Compound, Space group, System, Functional, Remark, Result
dissociation of [Pd(C2H4NO2)(H2O)2]⁺ into [Pd(C2H4NO2)(OH)(H2O)] and H⁺ in aqueous solution, -, "ligand, in any protonation state: glycinate", LC-ωPBE-D3(BJ)/SMD//B3LYP-D4 with no outer waters and a literature proton hydration energy, the same calculation in ωB97M-V/SMD missed its lab check; the method's mean absolute error on like measurements is 4.1 log units; a structure keeps a stray imaginary mode, pKa at 25 °C 6.3
"ML MoS2:O (O in place of S, 0.7 per nm²)", -, "recoil ejection of Mo from the surface, kick along the outward normal to the Mo atom, which has 5 Mo-S and 1 Mo-O bonds to the surface and lies 1.63 Å below the highest atom, 1.40 nm² cell at 0 K", r2SCAN+rVV10 on r2SCAN geometries, not checked against measurements, frozen-atom removal energy (to take neutral Mo far away with every atom frozen) 14.10 eV
pristine Ru(0001) slab, -, "band of the antisymmetric C-H stretch of CH3 bonded to N (2 modes per cell) at the reacting site before the step NMe2* → NMe* + CH3* (earlier: NMe2 is adsorbed alone), 1.0 nm² cell", rev-vdW-DF2, not checked against measurements, "infrared intensity (per cell, field normal to the surface) 0.0 km/mol"
amorphous In-Ga-Zn oxide (In:Ga:Zn = 1:3:2), -, "Ga atom (bonded to 5 O at 1.88 to 2.01 Å), defect-free, quenched sample 8", r2SCAN with semicore states, such values missed their lab check; a learned potential made the glass, quadrupole coupling C_Q of ⁷¹Ga 26.6 MHz
hexagonal La2O3, "P-3m1, No. 164", "fluorine atom occupying an oxygen lattice site paired with an yttrium atom occupying a lanthanum lattice site, in its lowest form at each charge", HSE06, not checked against measurements, "relaxation volume (charge -1, Fermi level at the valence band top) 6.7 Å³; relaxation volume (charge -1, Fermi level at the conduction band bottom) 5.8 Å³; slope of the formation energy with tensile biaxial strain in the (001) plane (charge -1, Fermi level at the valence band top) -99 meV/%; slope of the formation energy with tensile strain under uniaxial stress along [100] (charge -1, Fermi level at the valence band top, minimum over orientations) -32 meV/%; slope of the formation energy with tensile strain under uniaxial stress along [100] (charge -1, Fermi level at the valence band top, maximum over orientations) 4 meV/%"
WSi2, "I4/mmm, No. 139", sulfur hopping between interstitial positions, PBEsol on rescaled r2SCAN geometries, not checked against measurements, migration barrier for diffusion within the (001) plane (without zero-point energy) 1.17 eV; migration barrier for diffusion within the (001) plane (with zero-point energy from r2SCAN) 1.15 eV
"Mn-doped Si (Fd-3m, 3.12 at.% substitutional Mn, 1.5×10²¹ cm⁻³)", -, "periodic array of neutral dopants, at the undoped r2SCAN lattice, no spin-orbit coupling", TASK on r2SCAN geometries, not checked against measurements, calculated band gap of the undoped host 1.024 eV
layer of (001)-oriented m-HfO2 with an amorphous SiO2 underlayer, -, O atom (bonded to 1 H at 0.97 Å and 2 Si at 1.71 to 1.76 Å; bonded to the added H; 2.4 Å into the amorphous SiO2 from the interface) at interstitial H (charge +1; 3.3 Å into the amorphous SiO2 from the interface) in a stack, r2SCAN ΔSCF on HSE06 geometries, atoms' shifts narrowly missed their lab check; one small model of the interface; includes this model's interface dipole, core-level O 1s binding-energy shift (relative to the mean line inside the monoclinic HfO2 without the defect) 5.57 eV
amorphous GaZnO_x (Ga/Zn = 2/1), -, "Ga atom (bonded to 4 O; 2.98 Å from the defect) at interstitial H (charge +1; as a hydroxyl; nearest metals Ga at 2.3 Å, Zn at 2.6 Å, Zn at 2.6 Å, Ga at 3.0 Å and Zn at 3.3 Å)", LAK on r2SCAN geometries, such values missed their lab check; a learned potential made the glass, quadrupole coupling C_Q of ⁷¹Ga 13.3 MHz
elementary step Hf(N(CH3)2)(NH2)* ⟶ Hf(NH2)* + N(CH3)2* on Hf/N-terminated HfN(100), -, -, rev-vdW-DF2, this method missed its lab check, activation barrier from the adsorbed reactant 1.74 eV
shorted FeCAP made of (001)-oriented Pca21 HfO2 and W(110) electrodes, -, "8 cation planes thick, bcc W strained to fit the film, abrupt single-domain model, polarization counted from cubic fluorite, with 1/2 H added for each outermost cation at its top interface, polarized away from the top interface", PBEsol on r2SCAN+rVV10 geometries, the same calculation in HSE06 missed its lab check, electron barrier (interface that the polarization points away from) 1.72 eV; electron barrier (interface that the polarization points toward) 2.02 eV; hole barrier (interface that the polarization points away from) 2.67 eV; hole barrier (interface that the polarization points toward) 2.37 eV
monoclinic HfO2, -, "tungsten atom occupying a hafnium lattice site paired with a zirconium atom occupying a hafnium lattice site, charge +1, spin 1/2, about C1 symmetry, nucleus: Zr with 7 O at 2.04 to 2.29 Å, part of the defect, 3.45 Å from the atom with the most spin", PBEsol on HSE06 geometries, hardly checked against measurements for such a metal; the isotropic part lacks core polarization, axial ⁹¹Zr hyperfine coupling b (A∥ = a + 2b) -0.21 MHz
"Si0.5Ge0.5(100)-(2×1), with one Cl on each dimer atom", -, "one impact of a neutral 50 eV Ar atom, incident at 75° from the normal, on a line that passes 1.85 Å from Cl 1.9 Å above the top and 1.08 Å from Cl 2.0 Å above the top, slab at 0 K, depths below the host's highest atom, negative above it", r2SCAN molecular dynamics, "one trajectory, not a mean", gain in potential energy (at 25.9 fs) 0.02 eV; gain in potential energy (at 30.1 fs) 0.17 eV; gain in potential energy (at 68.2 fs) 2.52 eV; gain in potential energy (at 84.8 fs) 7.02 eV; gain in potential energy (at 104 fs) 2.99 eV; gain in potential energy (at 140.4 fs) 4.74 eV
reaction H2* → 2 H* on Al/Sc-terminated Al3Sc(111) precovered with 16.4 Al per nm², -, 1.16 nm² cell, rev-vdW-DF2, this method missed its lab check on clean surfaces' barriers; it binds differently on the clean surface, "energy of the transition state less that on the clean surface, both relative to the gas 0.59 eV"
TaSi2, P6222, "Ga migration by the vacancy mechanism, on Si's site, paired with a vacancy of Si", r2SCAN, -, Bader charge of Ga (in the lowest state) -0.12 e; magnetic moment of Ga (in the lowest state) 0 μB; relaxation volume (in the lowest state) 1.5 Å³; shortest Ga-Si distance (in the lowest state) 2.51 Å; shortest Ga-Ta distance (in the lowest state) 2.67 Å
Janus monolayer of SnS-type Sn2SSe with the SnS half above and the SnSe half below, -, "in a form with the polar displacement turned along the zigzag axis, on the polar form's lattice", LDA, not checked against measurements, energy relative to the polar form 6.75 meV per 4-atom cell
gas-phase reaction [ZnMe(SH)]2 → 2 ZnMe(SH), -, -, a collision-limit estimate on r2SCAN-D4//PBE0-D3(BJ), not checked against measurements, log10 of an upper bound on the high-pressure rate constant in s⁻¹ (200 °C) 10.2; log10 of an upper bound on the high-pressure rate constant in s⁻¹ (300 °C) 11.7; log10 of an upper bound on the high-pressure rate constant in s⁻¹ (400 °C) 12.8
"bare diamond(100), with symmetric dimers (2×1)", -, "C atom (in CH3; bonded to 3 H, and to C of the surface) of reacted SiMe3(NMe2) (split into C4H12NSi (on C) and CH3 (on C)), coverage 0.99 per nm²", HSE06 ΔSCF on r2SCAN+rVV10 geometries, not checked against measurements; other products may be lower, core-level C 1s binding-energy shift (relative to C bonded to 3 H and Si in gaseous SiMe3(NMe2)) 0.14 eV
perovskite SrZrO3 with 2 N substituting for O and 1 O vacancy per 8 formula units, -, "lowest arrangement found, stress-free, space group P1, pseudocubic axes a ≤ b ≤ c, single domain at 0 K and fixed strain", r2SCAN+rVV10 with PBEsol's Born charges and ε∞, "this method missed its lab check; the cell is polar, so this may be a frozen ferroelectric's response", lowest principal static permittivity 27.9; middle principal static permittivity 31.7; highest principal static permittivity 39.0
gaseous Rh(EtCp)(C2H4)2, -, name: (ethylcyclopentadienyl)bis(ethylene)rhodium, binary-encounter-Bethe (BEB) theory on G0W0 levels//ωB97X-D3(BJ), not checked against measurements, peak total electron-impact ionization cross section 37.8 Å²; electron energy at the peak of the ionization cross section 71 eV
an extra Pt atom in amorphous Ta36Si14N50, -, "relaxed from the largest voids, mean over sites", r2SCAN, "this method missed its lab check; a learned potential made the glass; the glass settled further at some sites; an estimate, as the glass settled further at some sites; single hops understate the barrier to diffusion", solution energy at the easiest hop's saddle (against bulk Pt) 1.62 eV
Ti-doped tetragonal Hf0.5Zr0.5O2 (P42/nmc) with 12.5% of the cation sites substituted, -, "clamped to the polar phase's (111) plane at +2% biaxial strain, in its own lowest orientation, one quasi-random Hf14Zr14Ti4O64 cell", PBEsol, "not checked against measurements; the tetragonal cell is distorted, and is tetragonal only on average", calculated band gap (counting any defect levels) 3.0 eV
amorphous InZnO_x (In/Zn = 5/1), -, "O atom (bonded to 2 In and 1 Zn; 2.73 Å from the defect) at interstitial H (charge +1; as a hydroxyl; nearest metals Zn at 2.5 Å, In at 2.6 Å, In at 2.6 Å, In at 3.0 Å and Zn at 3.2 Å)", LAK on r2SCAN geometries, such values missed their lab check; a learned potential made the glass, quadrupole coupling C_Q of ¹⁷O 4.57 MHz
aqueous [Mo(C4H4O6)(H2O)3]⁺, -, "octahedral, quartet, ligand bound by 1 alcohol OH and 2 carboxyl O, protonated at alcohol O and coordinated alcohol O; ligand, in any protonation state: L-tartrate", ωB97M-V/SMD//B3LYP-D4 with 12 explicit outer waters, -, total intrinsic atomic orbital charge on the outer waters 0.41 e
amorphous In-Ga oxide (In:Ga = 1:5), -, "O atom (bonded to 1 In and 2 Ga; 2.60 Å from the defect) at interstitial H (charge -1; as H on metal; nearest metals Ga at 1.5 Å, In at 2.3 Å, Ga at 2.3 Å, Ga at 3.5 Å and Ga at 3.5 Å)", HSE06 on r2SCAN geometries, such values missed their lab check; a learned potential made the glass; usually not the lowest form at this charge; includes a lasting rearrangement of the glass, quadrupole coupling C_Q of ¹⁷O 5.66 MHz
amorphous InGaZnO4 of low density (4.75 g/cm³), -, "O atom (bonded to 1 In, 1 Ga and 1 Zn; 2.97 Å from the defect) at an O vacancy (charge +2; the missing O was bonded to 1 In, 1 Ga and 2 Zn; nearest metals Zn at 1.9 Å, Ga at 2.2 Å, In at 2.6 Å, Zn at 2.7 Å and Zn at 3.0 Å)", LAK on r2SCAN geometries, such values missed their lab check; a learned potential made the glass; includes a lasting rearrangement of the glass, quadrupole coupling C_Q of ¹⁷O 4.72 MHz
GaAs (F-43m) with Sn on 6.25% of the As sites (1.4×10²¹ cm⁻³), -, "periodic array of neutral dopants, at the undoped r2SCAN lattice, no spin-orbit coupling", HSE06 on r2SCAN geometries, not checked against measurements, "dopant scattering potential for holes (rms matrix element times cell volume, between states 0.78 Å⁻¹ apart and 0.29 eV from the band edge) 190 eV Å³"
w-AlN, -, "yttrium atom occupying an aluminum lattice site paired with an yttrium atom occupying an aluminum lattice site, charge -1, spin 1/2, about Cs symmetry, nucleus: Al with 4 N at 1.85 to 1.90 Å, 3.18 Å from the atom with the most spin, mean of 2 alike", DD-PBE0 on HSE06 geometries, "rough, as it's sensitive to the k-mesh; the isotropic part lacks core polarization", isotropic ²⁷Al hyperfine coupling a 20.7 MHz; axial ²⁷Al hyperfine coupling b (A∥ = a + 2b) 0.68 MHz
amorphous InGaZnO_x (In/Ga/Zn molar ratio 5/1/6), -, "Zn atom (bonded to 4 O and 1 H; to 4 O without the defect; 2.17 Å from the defect) at an O vacancy with one H 2.4 Å away (charge -1; as H on metal; the missing O was bonded to 1 In and 2 Zn; the metals nearest to the vacant site are Zn at 1.5 Å, Zn at 1.6 Å, In at 2.4 Å, Zn at 2.8 Å and Zn at 2.9 Å)", HSE06 on r2SCAN geometries, "such values missed their lab check; a learned potential made the glass; it may ionize in a larger cell; metals trap two of the electrons, and in HSE06 such forms are almost never as stable as charge +1", quadrupole coupling C_Q of ⁶⁷Zn 20.1 MHz
Sn_Ga-doped α-Ga2O3 (R-3c) at 3.12% Ga-site occupancy (1.3×10^21 cm^-3), -, "periodic array of neutral dopants, at the undoped r2SCAN lattice, no spin-orbit coupling", HSE06 on r2SCAN geometries, not checked against measurements, Fermi level above the conduction band edge 1.293 eV
the gas-phase dissociative electron attachment e⁻ + AsMe2(SiMe3) → AsMe(SiMe3) + CH3⁻, -, -, B2GP-PLYP-D3(BJ)//ωB97X-D3(BJ), not checked against measurements, thermochemical threshold energy at 0 K 2.66 eV
gaseous NiPr2, -, name: diisopropylaminyl radical, G0W0@ωB97X-D3(BJ)//ωB97X-D3(BJ), not checked against measurements, "binding energy of occupied level 1 (counted from the highest, with levels of like energy grouped) 9.2 eV; binding energy of occupied level 2 (counted from the highest, with levels of like energy grouped) 9.5 eV; binding energy of occupied level 3 (counted from the highest, with levels of like energy grouped) 10.1 eV; binding energy of occupied level 4 (counted from the highest, with levels of like energy grouped) 11.7 eV; binding energy of occupied level 5 (counted from the highest, with levels of like energy grouped) 12.3 eV; binding energy of occupied level 6 (counted from the highest, with levels of like energy grouped) 12.6 eV"